- AuFO [R-3]: r2SCAN meta-GGA mean Bader charge (Au) 1.35 e, mean Bader charge (O) -0.78 e, mean Bader charge (F) -0.57 e
- potassium hexafluoroarsenate(V) (KAsF6) [R-3]: r2SCAN meta-GGA mean Bader charge (K) 0.93 e, mean Bader charge (As) 3.27 e, mean Bader charge (F) -0.70 e
- Ru2SiZn [Fm-3m]: r2SCAN meta-GGA mean Bader charge (Ru) -0.55 e, mean Bader charge (Zn) 0.49 e, mean Bader charge (Si) 0.61 e
- Mo2TaTe6 [C2/m]: r2SCAN+rVV10 mean Bader charge (Ta) 1.13 e, mean Bader charge (Mo) 0.64 e, mean Bader charge (Te) -0.40 e
- Ga3Pd2Zr2 [C2/m]: r2SCAN meta-GGA mean Bader charge (Zr) 1.55 e, mean Bader charge (Pd) -0.96 e, mean Bader charge (Ga) -0.39 e
- Ce2TeF4 [R-3m]: r2SCAN+U mean Bader charge (Ce) 2.20 e, mean Bader charge (Te) -1.16 e, mean Bader charge (F) -0.81 e
- CoGa3La3 [C2/m]: r2SCAN meta-GGA mean Bader charge (La) 1.17 e, mean Bader charge (Co) -0.52 e, mean Bader charge (Ga) -1.00 e
- InLa2Pt4Si3 [P-4m2]: r2SCAN meta-GGA mean Bader charge (La) 1.66 e, mean Bader charge (Pt) -1.42 e, mean Bader charge (In) 0.56 e, mean Bader charge (Si) 0.61 e